Computed values

| Crystal | Symmetry | Method | Result |
|---|---|---|---|
| Ho$_{5}$Ni$_{2}$Sb | I4/mcm | r²SCAN | absorption of a small sphere in water (400 to 700 nm) 20 μm²/μm³; absorption of a small sphere in water (700 to 1350 nm) 5.9 μm²/μm³ |
| Ni$_{2}$MnGa | I4/mmm | r²SCAN | mean Bader charge (Ni) -0.42 e; mean Bader charge (Mn) 0.64 e; mean Bader charge (Ga) 0.19 e |
| La$_{3}$MgZn$_{2}$ | P4/mmm | r²SCAN | interband ε2 (0.5 eV) 63; interband ε2 (0.75 eV) 33; interband ε2 (1 eV) 33; interband ε2 (1.25 eV) 36; interband ε2 (1.5 eV) 30; interband ε2 (2 eV) 21 |
| Ca$_{3}$Pt$_{2}$Ag | Cmmm | r²SCAN | unscreened plasma energy of free electrons 4.85 eV; least unscreened plasma energy over polarisations 4.53 eV; lowest plasmon 10.03 eV; plasmonic quality −ε1/ε2 at 633 nm 1.1; sunlight absorbed by an opaque piece 35 %; daylight through a 10 nm film 39 % |
| C$_{6}$H$_{16}$Cl$_{4}$N$_{2}$Pb | P2$_{1}$/c | r2SCAN shifted to the HSE06 gap + SOC | refractive index at long wavelengths 1.76; electronic permittivity 3.08; refractive index at 589 nm 1.81; birefringence at long wavelengths 0.043; birefringence at 589 nm 0.060; Abbe number 17 |
| C$_{2}$H$_{2}$N$_{8}$O$_{3}$Pb | C2/c | r2SCAN + SOC | valence spin splitting 0.00 meV; valence spin splitting coefficient α 0.00 eV Å; conduction spin splitting 0.00 meV; conduction spin splitting coefficient α 0.00 eV Å |
| LaPtTe | C2/m | r2SCAN+rVV10 | reflectance (450 nm) 42 %; reflectance (550 nm) 43 %; reflectance (633 nm) 42 %; reflectance (650 nm) 43 % |
| Cs$_{3}$RbCd$_{2}$F$_{9}$ | P-3m1 | r²SCAN | states at the Fermi level 0.28 per eV per atom |